First-principles data

PET-MAD-S 1.6 (machine-learned potential) predicts that a Te(Se) center (next to 1 Ca and 5 La) in CaLa₄Se₅ in No. 87 (1 of 15 replaced) has a substitution energy of 1.01 eV. hybrid DFT (HSE06) gives Ni substituting for Cu in ScCu4In in F-43m (1 in 16) a substitution energy of 0.10 eV.